DFT results

## InGa2BP4 (space group R3m)
revM06 results
computed band gap E_g: 2.4 eV

## Nb2Pt2S7Te (space group Pm)
HSEsol results
computed band gap E_g: 0.5 eV

## BaYLiTe3 (space group P21/m), on the lattice of BaYLiSe3
HSE06 results
computed band gap E_g: 0.9 eV

## C10H10O4Te2 (space group P-1), under 0.5 GPa
GW (G0W0@r2SCAN) results
computed band gap E_g: 4.5 eV

## HfTiVTe6 (space group P3m1)
HSE06 results
computed band gap E_g: 0.0 eV

## Sr2SI2 (space group P-3m1)
HSE06+D3(BJ) results
computed band gap E_g: 3.9 eV

## C4H2N4S4 (space group C2/c), under 1.5 GPa
HSE06+D3 results
computed band gap E_g: 4.4 eV

## LiO2 (space group Fm-3m)
HSEsol results
computed band gap E_g: 0.0 eV

## C6H16ClIN2Zn (space group C2/c)
r2SCAN+D4 results
computed band gap E_g: 5.2 eV

## CdInPS (space group R3m)
PBEsol results
computed band gap E_g: 0.7 eV

## ZnO, (10-10) in-plane biaxial strain of -2.4%
r2SCANh results
computed band gap E_g: 2.1 eV
experiment: unstrained ZnO (wurtzite, P63mc): band gap 3.4 eV (300 K)

## Zr2NbWS8 (space group Imm2)
HSE06+D3(BJ) results
computed band gap E_g: 0.0 eV

## Co3Cu2 (space group R-3m)
HISS results
computed band gap E_g: 0.0 eV

## C2N2Te (space group Cmce), at 4.5 GPa
HSE06+D3 results
computed band gap E_g: 3.7 eV

## C4H11NO2Te (space group Pmn21)
PBE0-1/3+SOC results
computed band gap E_g: 5.5 eV

## C3H9ClSi (space group P2_1/m), (100) in-plane biaxial strain of +3%
r2SCAN+D3(BJ) results
computed band gap E_g: 6.4 eV

## Mg4CdTe5 (space group P3m1)
GW (G0W0@r2SCAN) results
computed band gap E_g: 2.8 eV

## Mn2FePtNi2 (space group P4mm)
LDA+SOC results
computed band gap E_g: 0.0 eV

## RuPd3GeSi3 (space group R3), fixed RuCo3GeSi3 cell
LDA results
computed band gap E_g: 0.0 eV

## BaSr3O8 (space group Pmm2), +1.12% shear strain between [001] and [100]
DD-r2SCANH results
computed band gap E_g: 6.0 eV

## BaNi3 (space group R-3m)
r²SCAN results
computed band gap E_g: 0.0 eV

## perovskite MnTiO3
AK13 results
remark: not the ground state
computed band gap E_g: 1.3 eV

## Li2AlGaSe4 (space group I-4)
r²SCAN results
computed band gap E_g: 3.2 eV

## LiS (space group Fm-3m)
HSE06 results
computed band gap E_g: 0.0 eV

## W2C (space group P-31m), -2% biaxial strain in the (11-20) plane
r²SCAN results
computed band gap E_g: 0.0 eV
experiment: unstrained W2C (orthorhombic, Pbcn): band gap 0 eV (metallic, no gap)

## FeCoNi2 (space group Pmm2)
MS2 results
computed band gap E_g: 0.0 eV

## ScIrCoGe (space group F-43m), on the lattice of ScIrCoSn
WC results
computed band gap E_g: 0.0 eV

## TaWRuNi5 (space group Amm2)
HSE06 results
computed band gap E_g: 0.0 eV

## Ag3BiO6 (space group Cmmm)
PBEsol results
computed band gap E_g: 0.0 eV

## LaBiAl2O6 (space group P4/mmm), fixed LaLuAl2O6 cell
r²SCAN results
computed band gap E_g: 3.7 eV

## Ti5Cu6Al (space group Immm), (010) in-plane biaxial strain of -0.8%
HSE06 results
computed band gap E_g: 0.0 eV

## BaNiPb2 (space group Cmcm)
LDA results
computed band gap E_g: 0.0 eV